Computed values

As on C's site next to N on C's site in C (Fd-3m) (charge +1, spin 1/2, about Cs symmetry, nucleus: As with 1 N at 1.71 Å and 3 C at 1.77 to 1.78 Å, part of the defect, 2.71 Å from the atom with the most spin) was studied in DD-PBE0 on HSE06 geometries (remark: the isotropic part lacks core polarization), where its isotropic part of the ⁷⁵As hyperfine interaction equals -2.13 MHz and its axial hyperfine interaction parameter b for ⁷⁵As (where A∥ = a + 2b) equals -1.15 MHz. One impact of a neutral 25 eV Ar atom on bare monoclinic HfO2(-111) (incident at 55° from the normal, on a line that passes 1.80 Å from Hf 1.2 Å below the top and 1.58 Å from O 0.4 Å below the top, slab at 0 K, depths below the host's highest atom, negative above it) was studied in r²SCAN molecular dynamics (remark: one trajectory, not a mean), where its potential energy gain after 36.8 fs equals 4.42 eV, its potential energy gain after 43.3 fs equals 4.80 eV, its potential energy gain after 63.8 fs equals 9.66 eV, its potential energy gain after 89.1 fs equals 11.74 eV, its potential energy gain after 112.7 fs equals 12.10 eV and its potential energy gain after 147 fs equals 10.72 eV.